Computed values

Compound, Space group, System, Functional, Result, observed
NiPtCo2Fe6, P4mm, -, PBEsol, lattice constant a 2.744 Å; lattice constant c 15.33 Å; density 10.16 g/cm³; mean distance to the nearest neighbour 2.449 Å, -
Ti2ZrPb3O9, P4/mmm, under 1.5 GPa pressure, r2SCAN, lattice constant a 4.023 Å; lattice constant c 11.95 Å; density 8.175 g/cm³; mean distance to the nearest neighbour 2.131 Å, -
MnB4, Immm, (001)-plane biaxial strain: +1.5%, PBEsol, lattice constant a 2.979 Å; lattice constant b 4.661 Å; lattice constant c 5.339 Å; density 4.399 g/cm³; mean distance to the nearest neighbour 1.776 Å; shortest distance from Mn to its first shell of neighbours 2.049 Å, unstrained MnB4 (monoclinic): density = 4.45 g/cm³ (theoretical density)
InZnNi6, P-6m2, in the ferromagnetic phase, r2SCAN, lattice constant a 5.166 Å; lattice constant c 4.131 Å; density 9.258 g/cm³; mean distance to the nearest neighbour 2.495 Å, -
W3MoSe4Te4, Pm, -1.5% biaxial strain in the (001) plane, r2SCAN+D3(BJ), lattice constant a 6.012 Å; lattice constant b 3.334 Å; lattice constant c 14.16 Å; density 8.624 g/cm³; mean distance to the nearest neighbour 2.613 Å; shortest distance from W to its first shell of neighbours 2.504 Å, -
W5V3, Im-3m, uniaxial [111] strain of +1.2%, r2SCAN, lattice constant a 6.206 Å; density 14.90 g/cm³; mean distance to the nearest neighbour 2.678 Å; shortest distance from V to its first shell of neighbours 2.678 Å; longest distance from V to its first shell of neighbours 2.716 Å; mean transverse strain -0.418 %, -
Cu2Bi2HfO4SeS, Cmcm, -, r2SCAN, lattice constant a 5.291 Å; lattice constant b 23.41 Å; lattice constant c 5.284 Å; density 9.119 g/cm³; mean distance to the nearest neighbour 2.309 Å, -
NiCoMn2, Cmmm, -, PBEsol, lattice constant a 4.845 Å; lattice constant b 7.000 Å; lattice constant c 2.423 Å; density 9.194 g/cm³; mean distance to the nearest neighbour 2.423 Å, -
Ta5Nb2, I4/mmm, -, r2SCAN, lattice constant a 3.303 Å; lattice constant c 23.18 Å; density 14.32 g/cm³; mean distance to the nearest neighbour 2.859 Å, -
GaMnNi2, I4/mmm, under 5 GPa pressure, PBEsol, lattice constant a 3.699 Å; lattice constant c 6.616 Å; density 8.882 g/cm³; mean distance to the nearest neighbour 2.481 Å; shortest distance from Mn to its first shell of neighbours 2.481 Å; longest distance from Mn to its first shell of neighbours 2.615 Å, "GaMnNi2 (L21, Fm-3m) at ambient pressure: density = 8.13 g/cm³ (powder, X-ray density from cell 5.825 A, X-ray diffraction); GaMnNi2 (non-modulated tetragonal martensite, I4/mmm) at ambient pressure: a = 3.852, c = 6.58 Å"
U2NiZnSn2, P-6m2, -, PBEsol, lattice constant a 4.825 Å; lattice constant c 5.722 Å; density 12.05 g/cm³; mean distance to the nearest neighbour 2.748 Å; shortest distance from Zn to its first shell of neighbours 2.786 Å; longest distance from Zn to its first shell of neighbours 3.176 Å, -
NiCo2Fe, I-4m2, (001)-plane biaxial strain: -1.6%, PBEsol, lattice constant a 3.436 Å; lattice constant c 7.062 Å; density 9.257 g/cm³; mean distance to the nearest neighbour 2.430 Å; shortest distance from Ni to its first shell of neighbours 2.430 Å; longest distance from Ni to its first shell of neighbours 2.463 Å, -